First-principles data

According to r²SCAN, K4Sr(CN2)3 [Im-3m] has a number of electrons in occupied 3p states per K atom of 6.0, a potassium 3p band centre (filled states only, valence band top at zero) of -12.80 eV, a number of electrons in occupied 2p states per C atom of 2.0, a carbon 2p band centre (filled states only, valence band top at zero) of -4.32 eV, a number of electrons in occupied 2p states per N atom of 4.1 and a nitrogen 2p band centre (filled states only, valence band top at zero) of -2.59 eV.

At the r²SCAN level, YbEu2CaAs2O [No. 71] shows a Ca–O nearest-neighbor distance of 2.28 Å, an Yb–O nearest-neighbor distance of 2.29 Å, a Eu–O nearest-neighbor distance of 2.73 Å and an Yb–As nearest-neighbor distance of 3.09 Å.

According to r2SCAN+rVV10, Bi2Sc2Sr2As [No. 139] has a size of the Sc NMR quadrupolar coupling C_Q of 46.7 MHz, a frequency of the uppermost Sc NQR line of 9.92 MHz, an EFG tensor eigenvalue V_zz for Bi of -8.03 ×10²¹ V/m², a η_Q(Bi) of 0.00, a size of the Bi NMR quadrupolar coupling C_Q of 82.0 MHz and a frequency of the uppermost Bi NQR line of 13.7 MHz.

At the r²SCAN level, AuPd2Mn [No. 123] shows a bare plasma frequency ω_pl of 5.64 eV, an rms Fermi velocity ⟨v_F²⟩^(1/2) of 7.88 ×10⁵ m/s, a product of electrical resistivity ρ and carrier mean free path λ of 13.2 ×10⁻¹⁶ Ω m², a smallest principal plasma frequency of 5.59 eV, a largest principal plasma frequency of 5.75 eV and a ρλ product along the best axis of 13.1 ×10⁻¹⁶ Ω m².